DFT results

With PBEsol, we obtain for BaZrTiO5 in C2/c a formation energy of -3.3 eV/atom.
With r2SCAN, we obtain for Cs2Ag2NiPdSe4 in Pmm2 a formation energy of -0.4 eV/atom.